Calculated properties

La$_{2}$LuAlO$_{6}$ (R$\bar{3}$); DFT-PBEsol; K$_{0}$: 165 GPa
HfZr$_{3}$Ta$_{4}$N$_{4}$ (I4mm); PET-OMat-S (machine-learned potential); K$_{0}$: 203 GPa